DFT results

| formula | symmetry | lab value | method | remark | heat of formation [eV per atom] |
|---|---|---|---|---|---|
| monoclinic NiP<sub>2</sub> | #15 | formation enthalpy = -129.3 kJ/mol, or -0.4467 eV/atom (298 K, relative to white phosphorus) | PBEsol | - | -0.43 |
| AuCuSn<sub>2</sub> | #164 | - | MS2 | doubtful: it includes the strain energy of another functional's geometry | -0.17 |
| Mo<sub>2</sub>Se<sub>3</sub>Sn<sub>2</sub>Te<sub>5</sub> | #156 | - | PBE | doubtful: it includes the strain energy of another functional's geometry | -0.12 |
| AlBBi<sub>2</sub>O<sub>6</sub> | #123 | - | LAK | doubtful: it includes the strain energy of another functional's geometry | -1.64 |
| ordered Hf<sub>0.25</sub>Ti<sub>0.75</sub>O<sub>2</sub> | #21 | - | PBEsol | - | -3.27 |
| GaN | P-6m2 | GaN (P63mc): formation enthalpy = -37.7 kcal/mol (standard heat of formation extracted from N2 equilibrium pressure curve, equilibrium N2 pressure) | PET-OMAD-S (machine-learned potential) | - | 0.27 |
| CrCu<sub>2</sub>F<sub>7</sub>Li | #15 | - | PBE+U | - | -2.36 |
| WAg3 | I4/mmm | - | revTPSS | doubtful: it includes the strain energy of another functional's geometry | 0.85 |
| WPtSe4 | P2/m | - | PET-OMat-S (machine-learned potential) | doubtful: it includes the strain energy of another functional's geometry | -0.19 |
| AlCu<sub>2</sub>Se<sub>2</sub> | #139 | - | PBEsol | - | -0.06 |
| Na4Br3Cl | Pm-3m | - | PBEsol | - | -1.71 |
| SnGe5C2 | P3m1 | - | MACE-MPA-0 (machine-learned potential) | doubtful: it includes the strain energy of another functional's geometry | 0.45 |